Computed values

Mo [Im-3m], cleavage through a sheet of interstitial H in the (100) plane, 5.03 H per nm² or 1 per 2 primitive cells of the plane, neutral cell, cut between atomic planes 1.58 Å apart, with H on the relaxed surface after cleaving / r2SCAN (remark: r2SCAN probably overstates the clean faces' magnetism) / work function (of the face with H) 4.63 eV
Pd2Al3 [P-3m1], (10-10) surface, D513 structure, 18.2 Å slab, relaxed in the 1×1 cell, cut between atomic planes 1.22 Å apart, with Al outermost on one side and Pd and Al on the other / r2SCAN / work function (on the side cut with Al outermost) 3.98 eV / work function (on the side cut with Pd and Al outermost) 4.31 eV
cubic ZnSe [F-43m, cubic], (111) face, complementary Zn and Se terminations from cleaving a 2.45 Å interplanar gap, 19.6 Å slab, geometry optimized with 1×1 periodicity / r2SCAN (remark: may depend on the slab's thickness) / work function (on the side cut with Zn outermost) 2.60 eV / work function (on the side cut with Se outermost) 7.06 eV
hexagonal Co [P6_3/mmc, hexagonal], (30-32) face, unreconstructed stepped surface, (10-11) terraces with closely spaced top two planes, edge termination second lowest in PBEsol energy, with 6-fold coordinated Co as its least coordinated atom / PBEsol (remark: not checked against measurements) / work function 4.69 eV; vs measured: Co (phase not stated): work function 5 eV (typical literature value)
W [Im-3m], (312) surface, unreconstructed, vicinal to (211) / LDA on rescaled PBEsol geometries (remark: not checked against measurements) / work function 4.70 eV; vs measured: W (Im-3m): work function 4.5 eV (approximate)
Ru(0001) covered with two pseudomorphic monolayers of W / PBEsol (remark: the added element's arrangement is assumed) / work function 5.44 eV
cubic BeSe [F-43m, cubic], (100) face, complementary Se and Be terminations from cleaving a 1.29 Å interplanar gap, 18.1 Å slab, geometry optimized with 1×1 periodicity / r2SCAN (remark: may depend on the slab's thickness) / work function (on the side cut with Se outermost) 7.06 eV / work function (on the side cut with Be outermost) 4.54 eV
WSi2, (320) surface, C11b structure, unreconstructed, vicinal to (110) / LDA on rescaled PBEsol geometries (remark: not checked against measurements) / work function 4.72 eV
orthorhombic PdSi [Pnma, orthorhombic], (100) face, MnP-type structure, axes b < a < c, 16.7 Å slab, relaxed in the 1×1 cell, a corrugated cut whose sides interlock by 0.03 Å, with Pd outermost on both sides / r2SCAN / work function 5.11 eV